Simulation summary

(10$\bar{1}$0)-oriented Cu$_{2}$YLaSi$_{2}$ surface (P$\bar{3}$m1), CuSi termination above LaY
functional: DFT-r2SCAN
shift of the outer Cu atoms toward the vacuum, relative to the slab midplane: -0.15 Å
shift of the outer Si atoms toward the vacuum, relative to the slab midplane: -0.15 Å